Simulation summary

A C atom (in C4H12NSi; bonded to 3 H and Si, and to Ta of the surface) of reacted SiMe2(NMe2)2 (split into C4H12NSi (on Ta), C2H5N (on Ta) and H (on Ta)) on bare Ta(110) (coverage 0.81 per nm²) was studied in r²SCAN+rVV10 (remark: other products may be lower), where its minimum C–H bond length equals 1.09 angstrom, its distance from C to its farthest bonded H neighbor equals 1.11 angstrom, its length of the C–Si bond equals 1.91 angstrom, its adsorbate–surface C–Ta bond length equals 2.78 angstrom and its height above the topmost non-hydrogen atom of the adsorbate-free surface equals 2.9 angstrom.